[r2SCANh] ordered Si0.5Ge0.5O2 in P63 (remark: doubtful: it includes the strain energy of another functional's geometry): energy of mixing from SiO2 and GeO2 in the P6322 structure = 9.908 meV/atom